Formula & Symmetry & Theory & Remark & E_f [eV/atom] \\
\hline
Y3Sc2InN6 & C2/m & optB86b-vdW & doubtful: it includes the strain energy of another functional's geometry & -1.62 \\
RuPt & P-3m1 & DFT-PBEsol & - & 0.01 \\
Ag3In2GaO6 & C2/m & DFT (LDA) & - & -1.35 \\
ordered Ga0.5Al1.5NP & Pm & DFT-r2SCAN & - & -0.85 \\